Computed values

According to PBEsol on HSE06 geometries, the C–Mg complex (C_O–Mg_Zr) in monoclinic ZrO₂ (P2₁/c, #14) (charge -1, spin 1/2, on the O site with 3 Zr at a mean 2.09 Å, about C1 symmetry, nucleus: Zr with 6 O at 2.05 to 2.29 Å and 1 C at 2.61 Å, 2.61 Å from the atom with the most spin) (remark: this charge is never the stable one; the sign means little, as η is near 1) has a ⁹¹Zr nuclear quadrupole coupling constant (NQCC) of -50.5 MHz.
At the RPBE//r2SCAN+rVV10 level, the etch step (*N)2(*NH)SiF + CHF3(g) → (*N)2SiF2 + *NH(CHF2) (CHF3 breaking the Si-N back bond (to *NH)) on a-Si₃N₄ (4.3 F nm⁻², 4.3 NH nm⁻²) (1.16 nm² slab cell, reaction at the Si with starting bonds of 1.59 Å to F and 1.69, 1.80 and 1.84 Å to N, of which the 1.69 Å one is cleaved) (remark: not checked against measurements; its edge-sharing tetrahedra may be unusually reactive; one patch of a glass that a learned potential made; one site of one small amorphous model; other bonds change too; the surface is metastable, as it has a lower form) shows a reaction energy ΔEr (product relative to isolated reactants) of -2.19 eV.
At the r2SCAN level, Mo on Si's site in NiSi2 (Fm-3m) shows a net Bader charge of molybdenum of 0.55 e, a local magnetic moment on Mo of 0.65 μ_B, a relaxation volume ΔV_rel of 3.0 Å3, a minimum Mo-Ni distance of 2.50 Å and a minimum Mo-Si distance of 2.63 Å.
At the RPBE level, a single Ni adatom at a densely packed step edge of Pt(100) (remark: the same calculation in r2SCAN+rVV10 missed its lab check on metal adatoms) shows an atomic adsorption energy at the ascending step edge, relative to the free atom (negative if bound) of -4.032 eV.